DFT results

Task: estimate the PBEsol result for a (110)-oriented TiIr8 surface (I4/mmm) (5.7 Å thick film).
Answer: work function 5.27 eV

Q: What does TM give for a (10-10) thin film of ScPtSn (ca. 8 Å thick)?
A: The work function is 4.70 eV.

Task: estimate the PET-OMat-S (machine-learned potential) result for Ta2NiAl3 (P6_3/mmc).
Answer: energy of formation -0.46 eV per atom

Task: estimate the LDA result for Ti3HfCN3 (Amm2).
Answer: density of states within about 0.4 eV of the Fermi level 0.362 states/eV per atom

Task: estimate the PBEsol result for Sc substituting for Ti in HfTiO4 (Pnc2) (1 in 4).
Answer: substitution energy 1.53 eV

Q: What does r2SCAN+SOC give for a (010)-oriented TaRhP surface (Pnma) (3.7 Å thick film)?
A: The work function is 4.72 eV.

Q: What does mBEEF give for TiRh2Al (I4/mmm) (remark: doubtful: it includes the strain energy of another functional's geometry)?
A: The energy of formation is -1.18 eV per atom.

Q: What does optB88-vdW give for Rh5NiIn6 (P2/m)?
A: The density of states within about 0.4 eV of the Fermi level is 0.446 states/eV per atom.

Q: What does HSE06 give for the (001) surface of TiNb4 (C2/m) (8.3 Å film)?
A: The calculated band gap is 0.00 eV.

Task: estimate the HSE06 result for the (10-10) surface of Zr3Mn3Ge2Si (P-62m) (11.3 Å film).
Answer: density of states within about 0.2 eV of the Fermi level 0.280 states/eV per atom, spin polarisation near the Fermi level -24.92 % and largest spin moment on one atom 3.816 μB

Q: What does PBEsol give for a Rb(Sr) center in SrAl4O7 (strontium dialuminate) (C2/c) (1 of 4 replaced)?
A: The substitution energy is 5.34 eV.

Q: What does r2SCAN give for Mo substituting for V (site 3 of 3) in HfV3Al2C2 (P3m1) (1 in 12)?
A: The lattice constant a is 2.989 Å, the lattice constant c is 13.48 Å, the mean distance from the doped site to its 3 nearest neighbours is 2.102 Å and the change in volume per atom is 0.611 %.

Q: What does GW (G₀W₀@r2SCAN) give for Sr4Zn3F14 (P-62m)?
A: The calculated widest gap near the Fermi level is 9.240 eV and the calculated gap between filled and empty levels is 9.240 eV.

Task: estimate the optB88-vdW result for a La(Pt)[0] center (4-fold site) in La2Pt3InGe4 (P-4m2) (30-atom supercell, referenced to the pure elements) (remark: doubtful: it includes the strain energy of another functional's geometry).
Answer: defect formation energy 2.73 eV

Q: What does r2SCAN give for a Rh(Cu)[0] center in ScRhCu4 (F-43m) (24-atom supercell)?
A: The mean outward shift of the defect site's first shell of neighbours is 0.050 Å and the largest shift of a host atom is 0.060 Å.

Task: estimate the MS1 result for the (11-20) surface of BeZnS2 (Cm) (5.4 Å film) (remark: doubtful: it includes the strain energy of another functional's geometry).
Answer: surface energy 0.49 J/m²

Q: What does r2SCAN give for a neutral vanadium-on-gallium antisite defect in VMnGa (I4mm) (27-atom supercell)?
A: The mean outward shift of the defect site's first shell of neighbours is -0.032 Å and the largest shift of a host atom is 0.166 Å.

Task: estimate the r2SCAN result for a Va(Ca)[0] center in a sheet of CaMnCl6 (32-atom supercell) (remark: doubtful: the cell isn't fully relaxed).
Answer: ionization potential 7.83 eV

Task: estimate the LDA result for a Va(Mg)[0] center (10-fold site) in Mg3La4Co2 (P2/m) (36-atom supercell).
Answer: density of states within about 0.4 eV of the Fermi level 0.938 states/eV per atom

Task: estimate the revTPSS result for a (11-20)-oriented Ba2AuO2I surface (R-3m) (4.3 Å thick film) (remark: doubtful: it includes the strain energy of another functional's geometry).
Answer: surface energy 0.36 J/m²

Q: What does optB88-vdW give for V6CoPd (Pm-3)?
A: The density of states within about 0.4 eV of the Fermi level is 1.300 states/eV per atom.

Q: What does vdW-DF give for a two-dimensional (2D) nanosheet of PbO (lead(II) oxide) (Pnma) (4-layer)?
A: The cleavage energy is 0.29 J/m².

Q: What does PBEsol give for a Ge(In) center in CuIn (P6_3/mmc) (1 of 12 replaced) (remark: doubtful)?
A: The density of states within about 0.4 eV of the Fermi level is 0.367 states/eV per atom.

Task: estimate the HSE06 result for Ba2CoN2 (C2/m) (remark: doubtful: it includes the strain energy of another functional's geometry).
Answer: energy of formation -0.33 eV per atom

Task: estimate the PBEsol+D3(BJ) result for a (001) thin film of Ca4LaSe5 (thickness ≈ 15 Å, indexed as {100} in the underlying cubic cell, Sr substituted for the outermost Ca).
Answer: work function 2.33 eV

Task: estimate the MS-PBEl result for Ca2Pd3 (Cmce).
Answer: density of states within about 0.2 eV of the Fermi level 0.307 states/eV per atom

Q: What does r2SCAN give for Hf6PdSb (Pm-3)?
A: The density of states within about 0.4 eV of the Fermi level is 0.886 states/eV per atom, the shear modulus (Hill average) is 58.39 GPa, the Young's modulus (Hill average) is 151.4 GPa, the elastic constant C11 is 232.1 GPa, the elastic constant C12 is 70.49 GPa and the elastic constant C44 is 46.87 GPa.

Q: What does HSE06+D3 give for Bi2In2Sb2Se9 (C2/m)?
A: The volume is 27.4 Å³ per atom.

Q: What does r2SCAN+D3(BJ)-ATM give for a neutral As vacancy (site 5 of 8) in InGa5Al2As8 (R3m) (48-atom cell) (remark: doubtful)?
A: The calculated widest gap near the Fermi level is 0.373 eV.

Task: estimate the HSE06 result for Sc2LiAgSe4 (Ima2).
Answer: volume 21.5 Å³ per atom

Q: What does PET-OMat-S (machine-learned potential) give for Fe8Co5Ni3 (P4mm)?
A: The energy of formation is -0.01 eV per atom.

Task: estimate the HSE06 result for a (110)-oriented HfAs surface (Cmcm) (10.0 Å thick film).
Answer: density of states within about 0.2 eV of the Fermi level 0.395 states/eV per atom